When a missing oxygen atom near the interface of o-Hf0.5Zr0.5O2(100) on a-Al2O3 (a-Al2O3 side, 3.9 Å from interface 2, site with 3 Al nearest neighbors) is calculated with r2SCAN (remark: one site in one model; a metastable level in HSE06; a nearby site is lower; a lower state of another sort isn't counted; includes a wider rearrangement of the stack; not converged with the cell's size; a lower structure may be missing; the same calculation in HSE06 missed its lab check), the position of the +2/+1 level above the valence-band top of orthorhombic Hf0.5Zr0.5O2 is 4.06 eV.

We ran optB88-vdW on rev-vdW-DF2 geometries on an ordered monolayer of the thiol C6HF5S (R-SH → RS* + H*, R = pentafluorophenyl, H* on a surface anion) on pristine m-HfO2(-111) (remark: not checked against measurements; a small difference, which magnifies errors; at one density or more, protons moved, so the layer isn't quite the equation's product) and found that its incremental reaction energy per added molecule (2.29 → 3.44 nm⁻², negative if exothermic) is -1.1 eV.

We ran ωB97X-D3(BJ) on gaseous Ti(CH2Ph)Cl3 (name: (benzyl)trichlorotitanium) and found that its distance from central Ti to ligand C is 2.028 Å, its distance from central Ti to ligand Cl is 2.182 Å, its minimum bond angle θ(C–Ti–Cl) is 102 deg, its largest carbon–titanium–chlorine bond angle is 108 deg, its smallest chlorine–titanium–chlorine angle is 110 deg and its θ_max(Cl–Ti–Cl) is 117 deg.

When H interstitial near the amorphous La2O3/amorphous SiO2 interface (interface 1, 1.6 Å into a-La2O3, bonds to 1 La + 1 O (q = +1) and to 3 La (q = -1), Fermi energy at the top of the a-La2O3 valence band, relative to H2 molecules) is calculated with HSE06 (remark: one site in one model; the H stays a proton, with its electrons on the stack's own atoms; not checked against measurements), the defect formation energy in charge state 0 is 1.92 eV.

We ran rev-vdW-DF2 on HCO adsorbed on the Mo(110) surface precovered with 2.9 × 10^14 (CH3)3CN/cm² (lateral cell area: 1.75 nm²) and found that its nearest surface Mo distance from adsorbate C is 2.12 Å, its nearest surface Mo distance from adsorbate O is 2.11 Å, its C–H bond length in the adsorbate is 1.10 Å and its C–O bond length in the adsorbate is 1.43 Å.

When magnesium substituting for aluminum (MgAl) in θ-Al2O3 (charge 0, spin 1/2, on the Al site with 6 O at a mean 1.93 Å, about C1 symmetry, nucleus: Al with 4 O at 1.73 to 1.83 Å, 1.83 Å from the atom with the most spin) is calculated with HSE06 (remark: HSE06, which gave the structure, may spread the hole too far; the isotropic part lacks core polarization), the ²⁷Al Fermi contact coupling A_iso is -22.3 MHz and the b(²⁷Al) = (A_∥ − A_iso)/2 is 1.27 MHz.

We ran r2SCAN+rVV10 on a loss peak (mostly the O-H stretch of weakly hydrogen-bonded OH bonded to Ga and In) in the infrared difference spectrum (after less before, reacting groups only, field normal to the surface, 20 cm-1 line width) of the step O-H* + O-Si(SiCl3)Cl2* → (O)2Si(SiCl3)Cl* + HCl (earlier: Si2Cl6 binds at O-H and loses Cl as HCl; SiCl3 = trichlorosilyl) on a-InGaZnO4 terminated by OH at an areal density of 6.9 nm⁻² (A_cell = 1.2 nm²) (remark: such values missed their lab check in r2SCAN+rVV10; one small patch, and a learned potential made the glass; the product may have lower forms) and found that its harmonic vibrational frequency is 3709 cm-1.

We ran r2SCAN+rVV10 on rev-vdW-DF2 geometries on an ordered monolayer of the amine C4H11N (R-NH2 → RNH2*, R = butyl) on bare hexagonal La2O3(0001) (3.74 molecules per nm², 2 per cell) (remark: not checked against measurements) and found that its grafting energy per molecule from the vapour onto the ungrafted surface (favourable when negative) is -1.06 eV.